## a-SiO₂ (4.1 OH/nm²), reaction O-H* + Mo(C6H6)2 → O-Mo(C6H6)(C6H6·H)* at a full inhibitor layer of bis(dimethylamino)dimethylsilane (bound by SiMe2(NMe2)2 + H* → SiC4H12N* + C2H7N; 2.1 per nm²), 1.45 nm² supercell, gas pressure 10 Pa
transition-state theory on rev-vdW-DF2//r2SCAN+rVV10 results
remark: not checked against measurements; one patch of a glass that a learned potential made; the slab has a lower form; with estimated vibrations
log10(k/s⁻¹) from the adsorbed state at 250 °C: -11.2

## a-HfO₂ (6.7 OH/nm²), reaction Hf(NMe2)4 → HfC8H24N4(H)* (in which the surface's O-H bond parts, with what it took from the surface in brackets; Hf(NMe2)4 = tetrakis(dimethylamido)hafnium) at a full inhibitor layer of ethanol (bound by EtOH + OH* → C2H5O* + H2O; 5.9 per nm²), less one molecule per cell,, 1.19 nm² supercell, gas pressure 10 Pa
transition-state theory on optB88-vdW//r2SCAN+rVV10 results
remark: not checked against measurements; one patch of a glass that a learned potential made; with estimated vibrations
log10(k/s⁻¹) from the adsorbed state at 250 °C: 3.2

## bare Cu(111) surface, reaction SiH3(NSi2H6) → SiH3* + NSi2H6*, 0.88 nm² supercell, gas pressure 10 Pa
transition-state theory on rev-vdW-DF2//r2SCAN+rVV10 results
remark: this method missed its lab check on sticking probabilities; with estimated vibrations
log10(k/s⁻¹) from the adsorbed state at 250 °C: 3.1

## bare Ru(0001) surface, reaction [C4H7O2]* + HfCl4 → Cl* + [C4H7O2]HfCl3* at a full inhibitor layer of butanoic acid (bound by nPrCOOH → C4H7O2* + ½ H2; 6.3 per nm²), less one molecule per cell,, 1.57 nm² supercell, gas pressure 10 Pa
transition-state theory on rev-vdW-DF2//r2SCAN+rVV10 results
remark: not checked against measurements; from a constrained structure, not a true saddle; the top may be a constrained point on the way into the layer; with estimated vibrations
log10(k/s⁻¹) from the adsorbed state at 250 °C: -5.7

## a-Al₂O₃ (7.2 OH/nm²), reaction Mo(CO)6 → Mo(CO)5* + CO at a full inhibitor layer of ethanethiol (bound by EtSH + OH* → C2H5S* + H2O; 4.5 per nm²), 1.11 nm² supercell, gas pressure 10 Pa
transition-state theory on optB88-vdW//r2SCAN+rVV10 results
remark: not checked against measurements; from a constrained structure, not a true saddle; one patch of a glass that a learned potential made; the slab has a lower form; with estimated vibrations
log10(k/s⁻¹) from the adsorbed state at 250 °C: -13.6

## a-Si₃N₄ slab terminated by NH₂ (4.3 nm⁻²) and NH (4.3 nm⁻²), reaction N-[C3H7Cl2Si]* + HfCp(NMe2)3 → N-Hf(C5H5)(NMe2)2* + [C3H7Cl2Si]NMe2 (HfCp(NMe2)3 = (cyclopentadienyl)tris(dimethylamido)hafnium) at a full inhibitor layer of trichloro(propyl)silane (bound by Si(nPr)Cl3 + H* → SiC3H7Cl2* + HCl; 2.6 per nm²), less one molecule per cell,, 1.16 nm² supercell, gas pressure 10 Pa
transition-state theory on rev-vdW-DF2//r2SCAN+rVV10 results
remark: not checked against measurements; from a constrained structure, not a true saddle; its edge-sharing tetrahedra may be unusually reactive; one patch of a glass that a learned potential made; the slab has a lower form; with estimated vibrations
log10(k/s⁻¹) from the adsorbed state at 250 °C: -29.1

## bare W(110) surface, reaction [CH2O]* + HfI4 → I* + [CH2O]HfI3* at a full inhibitor layer of trimethoxy(propyl)silane (bound by Si(nPr)(OMe)3 → SiC5H13O2* + CH2O* + ½ H2; 2.0 per nm²), 1.48 nm² supercell, gas pressure 10 Pa
transition-state theory on optB88-vdW//r2SCAN+rVV10 results
remark: not checked against measurements; from a constrained structure, not a true saddle; the true top may be higher; with estimated vibrations
log10(k/s⁻¹) from the adsorbed state at 250 °C: 3.9

## Si(100)-(2×1), with one H on each dimer atom, reaction Si-H* + Si2Cl6 → Si-Si(SiCl3)Cl2* + HCl, 1.18 nm² cell, gas at 10 Pa
transition-state theory on ωB97M-V//r2SCAN+rVV10 results
remark: r2SCAN+rVV10 missed its lab check on sticking probabilities; with estimated vibrations
log10(k/s⁻¹) from the adsorbed state at 250 °C: -6.9